Simulation summary

Within DFT (PBEsol), FeCoScGe2(100) surface (I-4m2) (5.8 Å thick film) is found to have an electronic DOS in a window of about ±0.2 eV centered on the Fermi energy of 0.856 states/eV per atom, an electron spin polarization in an energy window around EF of -15.53 % and a highest spin magnetic moment among all atomic sites of 1.900 μ_B.